DFT results

* Ti$_{2}$PtSi$_{2}$ (titanium platinum silicide) (space group P4/mbm): WC calculated band gap 0.0 eV
* CuPbSeTe (space group Pmn2$_{1}$): PBEsol+SOC calculated band gap 0.0 eV
* O4 Pb1 Pt1 (space group P2/m): r2SCAN volume 12 Å³ per atom
* La6Sn2ON (space group Fm-3m): HSE06 volume 26 Å³ per atom
* MgPb$_{3}$S$_{2}$Se$_{2}$ (space group R3m): r2SCAN+SOC (remark: doubtful: it includes the strain energy of another functional's geometry) energy of formation -0.8 eV per atom
* CsRb$_{2}$At$_{3}$ (space group P$\bar{3}$m1): r2SCAN static permittivity 5
* Sc-Au-Ag compound ScAuAg (space group I4mm), -2% [110] uniaxial strain: HSE12s calculated band gap 0.0 eV
* Sr2IrPtCN (space group F222): HISS calculated band gap 0.0 eV